SiO2 (space group C2) by HSE06@PBE => computed band gap Eg 7.5 eV [measured: SiO2 (phase not stated): band gap = 9.0 eV (indirect)]
HfTiN2 (space group P-6m2), under uniaxial strain of +1% in the [1-100] direction by GGA-PBEsol => computed band gap Eg 0.0 eV
TiSSe, sheet, on the lattice of SnSSe by WC => computed band gap Eg 0.6 eV
Sn3SiO8 (space group Immm), (001) plane strained biaxially by +2.25%, remaining dimensions unchanged by rSCAN => computed band gap Eg 1.5 eV
Ga4TeSeS2 (space group P3m1), (0001) plane strained biaxially by +1.6%, remaining dimensions unchanged by HSE06@PBE => computed band gap Eg 1.0 eV
Sr2ZrTiO6 (space group P4/mmm), P4/mmm configuration, 33% heteroatomic pairs by PBE0 => computed band gap Eg 4.1 eV
CsLiCoF4 (space group P4/mmm) by GGA-PBE (remark: not the ground state) => computed band gap Eg 0.0 eV
In3B3N5As (space group P3m1) by rSCAN => computed band gap Eg 0.0 eV
β1-PdZn by DFT-LDA => computed band gap Eg 0.0 eV
ScLuAl2O6 (space group P-3m1) by GGA-PBEsol => computed band gap Eg 3.8 eV
AuBiO2 (space group P3m1) by HSE06@PBE => computed band gap Eg 2.0 eV
LaYAl2O6 (space group Imm2), +1.5% equibiaxial strain in (001) by DFT-LDA => computed band gap Eg 4.1 eV